Relaxed structures from a DFT study of these cases:
- C on O's site with added H near the interface of amorphous Al2O3 on amorphous InGaZnO4
- C on O's site near the interface of amorphous Al2O3 on amorphous InGaZnO4

They can include metastable forms and reference structures, such as a clean host or a free molecule. Learned potentials proposed many of the starting structures, and made any amorphous part.

A periodic cell (Al52CGa20In20O157Zn20, charge +4), relaxed in r2SCAN:
270
Lattice="11 0 0 0 11 0 0 0 25.6374" pbc="T T T"
O 7.426 9.255 0.201
O 0.441 10.06 0.234
In 2.424 3.846 0.397
In 9.389 9.602 0.606
Zn 3.383 0.584 0.701
O 5.742 7.044 0.783
Zn 6.204 10.544 0.774
Ga 5.537 5.116 1.036
O 5.755 3.082 1.149
In 3.576 7.428 1.056
O 9.092 4.202 1.198
O 3.708 5.297 1.241
O 1.413 7.787 1.163
In 0.066 6.218 1.288
O 3.421 9.821 1.54
O 10.817 1.155 1.601
Zn 10.681 3.068 1.569
O 2.866 2.199 1.667
Zn 1.544 9.63 1.871
O 0.745 4.505 2.316
O 9.196 6.71 2.435
O 5.775 0.139 2.514
Ga 6.034 2.006 2.577
O 8.989 10.164 2.604
Zn 8.203 4.744 2.807
O 6.315 5.288 2.839
O 4.256 7.672 3.053
Ga 10.388 0.259 3.155
O 7.719 1.751 3.227
Ga 2.937 2.07 3.477
C 9.262 7.342 3.548
In 4.287 9.834 3.504
O 0.598 9.796 3.562
O 1.182 6.819 3.72
In 6.139 7.201 3.846
O 4.771 2.565 3.862
Ga 1.401 4.923 3.994
O 2.985 0.366 4.086
In 7.478 10.691 4.109
Zn 5.023 4.597 4.218
Ga 10.963 8.12 4.21
O 8.266 7.339 4.341
O 9.138 4.278 4.383
O 1.786 3.063 4.466
Zn 2.972 7.157 4.478
O 6.059 9.201 4.527
O 10.325 1.3 4.661
O 3.26 5.238 4.68
Zn 8.566 2.397 4.769
Zn 1.836 10.246 5.126
O 3.213 8.859 5.272
O 6.324 3.931 5.533
Zn 0.092 2.986 5.637
O 6.748 0.967 5.747
Ga 5.497 2.27 5.654
O 8.802 10.121 5.687
O 0.724 4.928 5.803
O 5.619 6.666 5.883
O 10.886 8.294 6.015
In 8.268 4.796 6.15
In 2.663 4.114 6.465
O 3.923 2.301 6.588
In 4.895 8.499 6.621
In 9.981 0.507 6.75
O 9.286 2.653 6.679
Zn 0.227 6.456 6.839
O 1.012 10.751 6.792
In 8.869 8.402 6.89
Zn 2.467 1.064 7.241
O 9.256 6.329 7.241
O 4.55 10.514 7.153
O 1.245 2.681 7.278
Zn 5.658 5.477 7.502
O 1.7 7.378 7.654
O 6.972 8.798 7.7
In 6.589 10.946 7.658
Ga 0.942 9.069 7.759
O 4.034 4.51 7.969
O 7.356 4.475 7.963
O 8.568 0.43 8.328
O 6.081 1.911 8.518
In 8.099 2.589 8.568
Ga 4.401 2.734 8.563
O 10.222 8.944 8.554
O 4.355 8.286 8.721
Ga 3.985 10.172 8.938
O 3.343 1.162 9.029
Zn 8.454 5.599 9.114
In 0.374 3.097 9.155
O 2.12 9.698 9.161
O 0.047 1.048 9.361
O 5.986 6.155 9.37
Zn 2.505 7.423 9.37
O 9.491 3.866 9.593
In 6.319 8.225 9.717
O 5.717 10.407 9.775
Zn 1.743 0.35 10.077
O 1.897 3.994 10.085
O 8.369 7.172 10.222
Ga 10.104 7.937 10.158
In 9.472 0.203 10.413
O 4.623 3.411 10.383
O 0.552 6.897 10.403
Zn 6.05 1.278 10.522
Ga 4.813 5.282 10.48
O 7.968 1.703 10.593
O 3.319 6.434 10.761
Ga 2.99 2.993 11.278
O 9.824 9.384 11.309
O 2.135 1.409 11.603
In 1.297 5.396 11.678
In 9.122 2.998 11.773
O 3.363 9.356 11.833
Zn 7.553 6.403 12.015
Ga 4.233 7.544 12.018
O 5.895 8.521 11.956
O 5.48 5.961 12.126
O 5.161 1.258 12.213
O 10.972 3.7 12.23
O 10.094 1.033 12.387
O 8.105 4.652 12.437
Zn 4.931 10.363 12.392
O 2.89 4.221 12.603
Ga 0.877 1.244 12.927
Ga 9.798 8.965 13.112
O 8.284 7.827 13.242
Ga 2.241 9.095 13.294
O 0.511 8.256 13.43
Zn 4.379 4.925 13.508
O 3.218 7.333 13.509
Ga 5.942 2.023 13.662
O 7.82 2.189 13.686
O 0.607 5.596 13.683
Ga 6.662 8.488 13.797
O 1.444 10.741 13.827
O 5.885 3.816 14.025
Al 0.02 3.992 14.061
Al 7.711 4.115 14.079
O 6.195 10.236 14.058
O 0.755 2.385 14.328
O 9.485 10.026 14.571
Al 0.606 6.985 14.678
In 9.271 1.127 14.831
O 9.385 3.809 14.844
O 7.425 5.619 15.065
O 3.046 9.25 15.081
O 5.699 7.647 15.235
O 5.298 1.482 15.349
Al 3.599 7.531 15.328
O 4.098 5.714 15.365
O 10.155 7.27 15.614
Al 1.854 10.45 15.576
Al 6.13 10.956 15.672
O 3.008 3.394 15.768
O 1.938 6.79 15.769
Al 5.792 5.74 15.866
O 0.616 4.243 16.039
Al 9.779 9.019 16.042
Al 1.345 2.502 16.06
Al 2.406 5.048 16.056
Al 8.599 6.528 16.079
O 7.776 0.329 16.227
O 2.179 0.981 16.279
O 8.14 8.3 16.349
Al 4.554 2.79 16.369
O 0.415 9.685 16.369
O 10.47 1.879 16.525
Al 9.784 3.602 16.68
O 5.699 4.132 16.79
O 5.486 9.79 16.816
Al 6.473 8.263 16.94
O 8.038 2.821 17.233
O 8.907 5.168 17.211
O 3.928 7.686 17.28
O 6.639 6.426 17.386
Al 7.252 4.333 17.618
O 2.675 10.174 17.734
Al 7.851 1.169 17.781
O 2.464 5.208 17.826
Al 4.136 9.329 17.845
O 4.231 1.93 17.867
O 1.489 2.57 18.046
Al 2.576 1.042 18.111
Al 0.938 9.586 18.081
Al 2.693 6.876 18.297
O 10.281 3.53 18.528
Al 10.829 1.789 18.628
O 1.334 7.945 18.577
O 10.146 9.09 18.577
O 6.439 0.556 18.681
Al 1.147 4.291 18.654
O 6.717 8.527 18.73
O 9.254 0.824 18.79
O 0.798 0.205 18.856
O 0.119 5.725 19.045
Al 7.189 6.819 19.146
O 7.436 4.713 19.342
Al 9.432 5.046 19.264
Al 10.669 7.447 19.309
Al 5.02 1.51 19.402
O 8.919 6.825 19.358
O 4.524 9.356 19.643
Al 9.427 10.296 19.655
Al 6.345 9.99 19.785
O 3.319 0.877 19.859
O 3.481 6.725 19.888
O 1.971 4.192 20.293
O 5.843 2.825 20.397
O 5.947 6.405 20.361
O 0.394 1.932 20.475
O 7.947 10.136 20.537
Al 0.885 0.212 20.736
Al 6.085 4.637 20.71
Al 4.812 7.771 20.701
O 5.527 0.335 20.922
O 2.002 9.782 20.89
Al 3.69 10.464 20.933
Al 2.962 5.473 21.01
O 0.04 7.51 21.048
O 9.682 4.728 21.053
O 10.37 10.364 21.107
Al 1.326 3.012 21.44
O 6.143 8.746 21.528
Al 6.441 1.692 21.678
O 4.383 4.63 21.725
Al 0.094 5.787 21.814
Al 1.63 8.161 21.762
O 3.591 8.228 21.986
O 1.859 6.318 22.071
Al 7.59 9.489 22.129
O 8.146 2.105 22.162
Al 8.702 3.848 22.202
O 7.113 4.699 22.229
O 2.707 2.378 22.401
O 0.893 0.453 22.602
O 0.601 4.06 22.6
O 3.787 10.868 22.781
Al 4.103 3.313 22.886
Al 10.593 10.16 22.861
O 9.054 8.998 23.028
O 5.526 2.237 23.112
O 7.04 10.956 23.138
Al 2.408 0.855 23.282
O 0.75 8.827 23.318
O 10.277 6.047 23.374
Al 6.607 5.675 23.606
Al 4.113 7.978 23.615
Al 8.308 1.156 23.714
Al 5.297 10.8 23.702
O 5.224 6.663 23.799
O 9.226 3.777 23.915
Al 9.398 7.435 23.852
Al 10.954 4.328 24.189
O 7.716 6.958 24.19
O 9.815 0.34 24.271
O 5.312 9.138 24.333
O 4.003 3.403 24.656
O 2.823 8.023 24.777
O 2.073 0.836 24.968
Al 5.61 2.517 25.025
O 6.552 4.548 25.015
Al 1.073 8.435 25.045
O 7.47 1.961 25.053
Al 6.453 7.917 25.062
O 5.117 0.721 25.254
O 0.327 2.789 25.269
O 0.985 5.26 25.314
Al 0.338 0.949 25.439
Ga 8.161 3.644 25.404
O 10.224 7.796 25.414

A periodic cell (Al52CGa20In20O157Zn20, charge +4), relaxed in r2SCAN:
270
Lattice="11 0 0 0 11 0 0 0 25.6374" pbc="T T T"
In 2.425 3.861 0.35
O 7.45 9.268 0.294
O 0.369 10.058 0.293
Zn 3.376 0.607 0.706
In 9.421 9.357 0.819
Zn 6.355 10.702 0.801
O 5.918 7.059 0.93
O 5.684 3.051 1.142
Ga 5.547 5.008 1.091
In 3.483 7.412 1.071
O 9.162 4.333 1.234
O 3.738 5.327 1.167
In 10.986 6.205 1.169
O 1.358 7.801 1.171
O 10.854 1.223 1.611
O 2.844 2.228 1.639
Zn 10.761 3.124 1.554
O 3.43 9.853 1.551
Zn 1.548 9.654 1.9
O 9.245 7.276 2.162
O 0.759 4.609 2.294
O 5.955 0.205 2.601
Ga 6.03 2.102 2.646
O 8.99 10.312 2.65
Zn 8.191 4.245 2.943
O 6.364 5.194 2.862
In 6.345 7.319 3.026
O 4.266 7.669 2.993
Ga 10.435 0.369 3.192
O 7.75 2.292 3.186
C 9.313 7.493 3.435
Ga 2.925 2.106 3.453
In 4.337 9.851 3.481
O 0.606 9.835 3.59
O 1.304 6.883 3.759
O 4.724 2.582 3.876
O 3.012 0.378 4.04
Ga 1.479 4.989 3.965
O 8.272 7.357 4.135
In 7.535 10.616 4.147
Ga 0.033 8.114 4.239
O 6.152 9.038 4.342
O 1.781 3.126 4.412
Zn 5.212 4.839 4.529
Zn 3.082 7.174 4.525
O 9.078 4.397 4.644
O 10.295 1.399 4.668
O 3.338 5.271 4.746
Zn 8.147 2.524 5.104
Zn 1.931 10.247 5.137
O 3.375 8.883 5.264
Zn 10.768 3.236 5.527
O 6.757 0.953 5.62
Ga 5.35 2.143 5.622
O 6.393 3.696 5.596
O 8.827 10.142 5.736
O 0.739 4.967 5.75
O 5.962 6.403 5.964
O 10.956 8.292 6.041
In 7.907 5.288 6.1
In 2.589 4.013 6.397
In 5.237 8.418 6.401
O 3.821 2.199 6.587
In 10.064 0.581 6.7
O 9.243 2.557 6.771
O 1.041 10.693 6.787
Zn 0.233 6.42 6.854
In 9.014 8.479 6.989
O 4.808 10.458 6.977
O 1.088 2.67 7.209
Zn 2.287 1.105 7.342
O 9.302 6.401 7.282
In 6.742 10.929 7.632
O 1.721 7.306 7.664
O 7.074 8.751 7.664
Zn 5.597 5.449 7.764
Ga 1.027 9.022 7.799
O 3.966 4.433 7.911
O 7.401 4.606 8.022
O 8.664 0.379 8.336
O 4.498 8.224 8.448
O 6.092 1.891 8.456
Ga 4.394 2.692 8.537
In 8.062 2.666 8.543
O 10.33 8.946 8.634
Ga 4.091 10.141 8.691
O 3.389 1.092 8.985
In 0.359 3.009 9.145
Zn 8.739 5.588 9.128
Zn 2.912 7.253 9.085
O 2.293 9.643 9.082
O 0.202 0.951 9.437
O 9.511 3.799 9.634
O 5.806 6.139 9.556
In 6.336 8.188 9.687
O 5.739 10.343 9.687
O 1.896 3.897 10.065
Zn 1.904 0.194 10.162
O 8.254 7.191 10.19
Ga 10.031 7.905 10.189
O 0.065 6.466 10.31
In 9.516 0.19 10.37
O 4.61 3.355 10.371
Zn 6.069 1.196 10.484
O 7.964 1.676 10.55
Ga 4.713 5.206 10.68
O 3.217 6.455 10.757
Ga 2.985 2.92 11.267
O 9.799 9.363 11.308
In 1.217 5.318 11.596
O 2.179 1.337 11.659
In 9.083 2.965 11.772
O 3.284 9.383 11.845
Zn 7.497 6.378 11.978
Ga 4.154 7.559 12.024
O 5.814 8.526 11.956
O 5.174 1.226 12.181
O 10.968 3.59 12.241
O 5.391 5.977 12.25
O 10.055 0.992 12.388
O 8.067 4.636 12.428
Zn 4.873 10.354 12.402
O 2.927 4.243 12.506
Ga 0.834 1.238 12.909
Ga 9.742 8.951 13.102
O 8.223 7.815 13.226
Ga 2.188 9.107 13.314
O 0.469 8.238 13.37
O 3.161 7.356 13.528
Ga 5.922 1.99 13.649
Zn 4.311 4.893 13.598
O 0.592 5.554 13.621
O 7.798 2.175 13.68
Ga 6.597 8.472 13.776
O 1.374 10.733 13.851
O 5.848 3.782 14.023
Al 0.003 3.961 14.056
Al 7.671 4.101 14.072
O 6.158 10.225 14.072
O 0.719 2.342 14.347
Al 0.589 6.954 14.598
O 9.454 10.021 14.56
In 9.265 1.127 14.823
O 9.355 3.798 14.833
O 7.386 5.601 15.07
O 3.007 9.26 15.104
O 5.27 1.472 15.348
Al 3.542 7.537 15.344
O 5.679 7.645 15.258
O 4.055 5.724 15.405
O 10.134 7.261 15.529
Al 1.808 10.452 15.587
O 1.881 6.783 15.741
Al 6.112 10.953 15.681
O 2.986 3.405 15.778
Al 5.759 5.761 15.883
O 0.586 4.241 15.983
Al 8.597 6.519 16.029
Al 9.768 9 15.999
Al 1.328 2.499 16.069
Al 2.339 5.052 16.072
O 7.759 0.351 16.229
O 2.162 0.974 16.296
Al 4.539 2.791 16.37
O 8.149 8.28 16.362
O 0.377 9.677 16.391
O 10.456 1.895 16.555
Al 9.778 3.628 16.668
O 5.681 4.137 16.791
O 5.481 9.784 16.838
Al 6.482 8.265 16.951
O 8.04 2.854 17.248
O 8.914 5.197 17.192
O 3.873 7.688 17.286
O 6.608 6.426 17.407
Al 7.242 4.369 17.607
Al 7.842 1.197 17.78
O 2.337 5.238 17.841
O 2.649 10.155 17.769
O 4.215 1.931 17.873
Al 4.12 9.325 17.854
O 1.487 2.582 18.041
Al 2.558 1.037 18.122
Al 0.902 9.575 18.104
Al 2.668 6.881 18.327
O 10.317 3.604 18.517
Al 10.823 1.81 18.605
O 1.263 7.898 18.572
O 10.137 9.115 18.65
O 6.431 0.582 18.686
O 6.736 8.531 18.743
O 0.788 0.218 18.843
O 9.241 0.87 18.801
Al 1.167 4.258 18.779
Al 7.196 6.817 19.15
O 7.419 4.733 19.34
Al 9.409 5.018 19.335
O 8.944 6.8 19.328
Al 5.008 1.533 19.414
Al 10.644 7.482 19.395
O 0.185 5.676 19.507
O 4.532 9.36 19.654
Al 9.421 10.35 19.682
Al 6.346 10.009 19.781
O 3.301 0.888 19.876
O 3.515 6.721 19.878
O 2.147 4.098 20.301
O 0.426 1.97 20.435
O 5.826 2.846 20.431
O 5.977 6.429 20.399
O 7.935 10.171 20.55
Al 0.909 0.237 20.715
Al 6.088 4.66 20.748
Al 4.823 7.783 20.723
O 5.518 0.35 20.924
O 2.017 9.774 20.881
Al 3.698 10.477 20.943
Al 2.983 5.482 21.018
O 9.549 4.685 21.087
O 10.963 7.643 21.12
O 10.368 10.454 21.119
Al 1.393 2.976 21.447
Al 0.059 5.785 21.643
O 6.143 8.766 21.561
Al 6.438 1.692 21.695
O 4.408 4.689 21.785
Al 1.603 8.185 21.787
O 1.812 6.34 21.977
O 3.607 8.183 22.028
Al 7.595 9.517 22.142
O 8.128 2.111 22.194
Al 8.647 3.842 22.271
O 7.068 4.707 22.301
O 2.755 2.381 22.447
O 0.603 4.066 22.511
O 0.949 0.503 22.552
O 3.81 10.852 22.802
Al 4.139 3.335 22.901
Al 10.609 10.235 22.864
O 9.07 9.044 23.014
O 5.544 2.237 23.139
O 7.048 10.97 23.17
Al 2.434 0.849 23.302
O 10.281 6.041 23.27
O 0.784 8.911 23.333
Al 8.329 1.17 23.74
Al 6.615 5.698 23.681
Al 4.135 8 23.663
Al 5.314 10.798 23.736
Al 9.428 7.449 23.752
O 9.244 3.796 23.951
O 5.243 6.691 24.001
Al 10.983 4.378 24.1
O 9.878 0.427 24.209
O 7.741 7.003 24.183
O 5.342 9.149 24.378
O 4.037 3.427 24.662
O 2.822 8.056 24.804
O 2.046 0.769 24.976
Al 5.628 2.516 25.034
O 7.506 1.982 25.102
O 6.604 4.568 25.087
Al 6.487 7.941 25.108
Al 1.06 8.479 25.05
O 0.379 2.822 25.247
O 1.018 5.292 25.238
O 5.142 0.726 25.284
O 10.267 7.762 25.311
Al 0.308 0.958 25.447
Ga 8.222 3.672 25.464

A periodic cell (Al52CGa20In20O157Zn20, charge +6), relaxed in r2SCAN:
270
Lattice="11 0 0 0 11 0 0 0 25.6374" pbc="T T T"
In 2.407 3.749 0.34
O 7.42 9.209 0.323
O 0.457 10.063 0.288
In 9.394 9.652 0.567
Zn 3.367 0.564 0.749
Zn 6.206 10.563 0.77
O 5.769 7.062 0.941
Ga 5.511 4.898 1.03
O 5.647 2.941 1.134
In 3.436 7.271 1.081
O 9.127 4.131 1.249
O 3.704 5.194 1.2
In 10.873 6.219 1.159
O 1.337 7.726 1.27
Zn 10.777 3.143 1.502
O 10.778 1.236 1.563
O 3.35 9.858 1.666
O 2.795 2.128 1.78
O 8.867 6.622 1.975
Zn 1.466 9.572 1.951
O 0.75 4.654 2.328
O 5.894 0.124 2.568
Ga 6.035 2.002 2.636
O 9.073 10.184 2.643
O 6.319 5.101 2.767
Zn 8.148 4.138 2.943
In 6.178 7.237 3.026
O 4.092 7.554 3.053
Ga 10.369 0.512 3.174
O 7.766 2.169 3.18
C 9.062 6.985 3.169
O 10.259 7.32 3.53
In 4.247 9.742 3.548
Ga 3.007 1.912 3.586
O 0.551 10.017 3.583
Ga 1.564 4.623 3.915
O 4.798 2.449 3.952
O 8.089 7.077 4.01
In 7.444 10.574 4.038
Zn 5.103 4.475 4.203
O 6.061 8.989 4.314
O 3.061 0.251 4.422
Ga 10.216 8.977 4.422
O 1.813 2.909 4.536
O 3.312 5.111 4.595
O 9.063 4.424 4.652
O 10.097 1.235 4.801
Zn 3.425 6.942 4.821
Zn 8.392 2.349 5.055
Zn 1.728 9.776 5.191
O 8.766 9.575 5.308
O 3.374 8.704 5.382
O 6.446 3.859 5.457
O 0.876 5.247 5.543
O 6.873 0.878 5.622
Ga 5.645 2.275 5.885
In 7.791 5.566 5.897
Zn 10.455 3.922 5.958
O 5.775 6.538 5.975
O 0.18 8.607 5.962
In 2.534 3.937 6.447
Zn 3.197 0.52 6.493
In 5.275 8.503 6.546
O 3.906 2.282 6.553
Zn 0.334 6.742 6.641
O 9.169 2.637 6.858
O 1.378 10.813 6.862
In 10.643 1.093 6.985
O 9.376 6.635 7.091
O 4.782 10.523 7.086
In 9.126 8.804 7.241
O 0.781 3.091 7.251
In 6.839 0.041 7.689
Zn 5.542 5.55 7.738
O 1.839 7.438 7.651
O 7.092 8.843 7.72
O 7.421 4.875 7.84
O 6.144 2.124 7.922
O 3.946 4.479 7.895
Ga 1.239 9.173 7.936
O 8.94 10.973 8.028
Ga 4.407 2.744 8.54
In 7.976 2.991 8.512
O 4.553 8.351 8.646
O 10.574 8.961 8.769
Zn 8.745 5.818 8.928
Ga 4.176 10.249 8.929
O 3.634 1.156 9.12
Zn 2.942 7.236 9.142
O 0.147 1.211 9.174
In 0.36 3.338 9.331
O 2.371 9.789 9.267
O 5.921 6.179 9.542
O 9.447 4.034 9.627
O 5.948 10.517 9.677
In 6.436 8.238 9.772
Zn 1.883 0.556 9.88
O 2.102 3.89 10.094
In 9.618 0.123 10.151
O 8.417 7.254 10.19
O 7.995 1.694 10.256
Ga 10.247 7.873 10.297
O 4.819 3.372 10.355
O 0.382 6.514 10.359
Zn 6.179 1.198 10.692
Ga 4.883 5.229 10.703
O 3.358 6.427 10.78
Ga 3.186 2.861 11.296
O 9.877 9.383 11.301
O 2.193 1.361 11.591
In 9.105 2.924 11.709
In 1.438 5.325 11.693
O 5.901 8.57 11.939
O 3.385 9.354 11.9
O 10.139 1.017 12.027
Zn 7.654 6.388 11.992
Ga 4.248 7.574 12.052
O 0.01 3.606 12.171
O 5.138 1.273 12.261
O 5.519 6.007 12.28
O 8.122 4.606 12.4
O 3.068 4.169 12.549
Zn 4.844 10.385 12.569
Ga 0.833 1.213 12.817
Ga 9.786 9.01 13.094
O 8.283 7.849 13.22
Ga 2.193 9.069 13.284
O 0.478 8.209 13.365
O 3.189 7.296 13.509
O 7.869 2.111 13.594
Zn 4.411 4.928 13.615
O 0.63 5.516 13.642
Ga 5.985 1.994 13.714
Ga 6.652 8.477 13.79
O 1.368 10.714 13.783
O 5.932 3.781 14.036
Al 10.99 3.927 14.022
Al 7.72 4.13 14.057
O 6.173 10.23 14.102
O 0.575 2.241 14.319
O 9.482 10.082 14.544
Al 0.579 6.933 14.609
O 9.352 3.765 14.837
In 9.274 1.177 14.931
O 7.418 5.631 15.047
O 2.989 9.239 15.071
O 5.695 7.65 15.247
Al 3.543 7.519 15.338
O 5.302 1.479 15.38
O 4.081 5.711 15.414
O 10.131 7.269 15.535
Al 1.789 10.444 15.537
O 1.888 6.761 15.731
Al 6.121 10.951 15.724
O 2.978 3.381 15.757
Al 5.789 5.765 15.884
O 0.586 4.202 15.953
Al 9.768 9.019 15.98
Al 1.312 2.471 16.059
Al 2.341 5.03 16.06
Al 8.593 6.538 16.059
O 7.769 0.345 16.264
O 2.151 0.952 16.273
O 8.145 8.314 16.341
Al 4.537 2.8 16.384
O 0.376 9.683 16.38
O 10.466 1.896 16.605
Al 9.799 3.639 16.69
O 5.699 4.139 16.793
O 5.472 9.777 16.853
Al 6.486 8.27 16.956
O 8.925 5.191 17.188
O 8.056 2.843 17.254
O 3.872 7.675 17.28
O 6.651 6.432 17.393
Al 7.259 4.356 17.615
Al 7.843 1.197 17.817
O 2.325 5.223 17.83
O 2.649 10.151 17.778
O 4.208 1.929 17.871
Al 4.11 9.307 17.867
O 1.489 2.566 18.046
Al 2.554 1.022 18.117
Al 0.902 9.57 18.098
Al 2.666 6.865 18.325
O 10.329 3.605 18.537
Al 10.827 1.801 18.628
O 1.266 7.891 18.57
O 6.424 0.575 18.694
O 6.734 8.522 18.748
O 10.14 9.107 18.653
O 9.238 0.867 18.836
Al 1.175 4.246 18.791
O 0.782 0.205 18.863
Al 7.204 6.811 19.159
O 7.431 4.722 19.347
O 8.952 6.791 19.338
Al 4.998 1.528 19.411
Al 9.417 5.011 19.366
Al 10.654 7.477 19.404
O 0.195 5.667 19.539
O 4.528 9.339 19.669
Al 9.415 10.329 19.69
Al 6.339 10.001 19.778
O 3.308 0.878 19.87
O 3.509 6.705 19.882
O 2.156 4.081 20.305
O 5.827 2.834 20.426
O 5.977 6.412 20.4
O 0.422 1.952 20.467
O 7.927 10.127 20.555
Al 0.888 0.222 20.741
Al 6.091 4.645 20.75
Al 4.815 7.761 20.739
O 5.52 0.329 20.933
O 2.008 9.775 20.915
Al 3.692 10.472 20.932
Al 2.984 5.468 21.027
O 9.549 4.675 21.117
O 10.968 7.64 21.135
O 10.351 10.431 21.139
Al 1.393 2.976 21.454
O 6.122 8.729 21.603
Al 6.429 1.681 21.684
Al 0.06 5.782 21.655
O 4.408 4.668 21.797
Al 1.615 8.161 21.799
O 1.811 6.318 21.993
O 3.591 8.14 22.052
Al 7.589 9.468 22.143
O 8.126 2.06 22.21
Al 8.649 3.797 22.28
O 7.069 4.664 22.309
O 2.744 2.347 22.443
O 0.613 4.065 22.527
O 0.895 0.472 22.626
O 3.789 10.814 22.787
Al 4.13 3.304 22.896
Al 10.608 10.154 22.865
O 9.063 9.005 23.036
O 5.532 2.201 23.133
O 7.038 10.897 23.192
Al 2.428 0.818 23.298
O 10.29 6.036 23.31
O 0.791 8.864 23.36
Al 8.293 1.101 23.743
Al 6.606 5.655 23.683
Al 4.106 7.938 23.687
Al 5.293 10.725 23.704
Al 9.407 7.422 23.801
O 9.255 3.755 23.962
O 5.228 6.638 24.02
Al 10.976 4.396 24.1
O 7.724 6.958 24.218
O 9.815 0.315 24.331
O 5.301 9.1 24.408
O 4.03 3.378 24.668
O 2.8 7.989 24.853
O 2.102 0.804 24.988
Al 5.601 2.418 25.02
O 7.467 1.917 25.086
O 6.599 4.529 25.097
Al 6.45 7.885 25.125
Al 1.056 8.449 25.082
O 0.443 2.801 25.234
O 5.089 0.654 25.257
O 0.966 5.265 25.311
Al 0.368 0.948 25.437
Ga 8.198 3.587 25.449
O 10.235 7.828 25.359
